Computed values

LiHg2InS4 in I-4
functional: r2SCAN+rVV10
modulus of rigidity: 16 GPa
Young's modulus: 42 GPa

FePdAs in P4/nmm
functional: GGA-PBEsol
modulus of rigidity: 34 GPa
Young's modulus: 97 GPa

MnCu4Sn in F-43m
functional: r2SCAN meta-GGA
modulus of rigidity: 63 GPa
Young's modulus: 163 GPa

Fe2Rh3Si in P2/m
functional: r2SCAN meta-GGA
modulus of rigidity: 104 GPa
Young's modulus: 270 GPa